{"formula": "CuDyOSe", "sg": "P4/nmm", "case": "-1.5% biaxial strain in the (100) plane", "xc": "mBEEF", "total magnetic moment per atom [μB per atom]": 1.24}
{"formula": "W3Co3Pt2", "sg": "Pmm2", "xc": "hybrid DFT (HSE06)", "total magnetic moment per atom [μB per atom]": 0.79}
{"formula": "Mn3GeSn2", "sg": "P6/mmm", "case": "spins ferromagnetic", "xc": "TPSS", "total magnetic moment per atom [μB per atom]": 1.12}
{"formula": "CdLa2MnO6 (cadmium lanthanum manganese oxide)", "sg": "R-3", "case": "on the lattice of MgLa2MnO6", "xc": "vdW-DF-cx", "total magnetic moment per atom [μB per atom]": 0.30}
{"formula": "La3FeO6", "sg": "Cmc21", "xc": "WC", "total magnetic moment per atom [μB per atom]": 0.50}
{"formula": "C4H12Br2CuN20", "sg": "P4nc", "xc": "r2SCAN+D3(BJ)-ATM", "total magnetic moment per atom [μB per atom]": 0.03}
{"formula": "CoFe5 intermetallic", "sg": "Amm2", "case": "+1.6% uniaxial strain along [100]", "xc": "hybrid DFT (HSE06)", "total magnetic moment per atom [μB per atom]": 2.63}
{"formula": "Na2FeRuSe6 (sodium iron ruthenium selenide)", "sg": "R-3", "xc": "DFT (LDA)", "total magnetic moment per atom [μB per atom]": 0.23}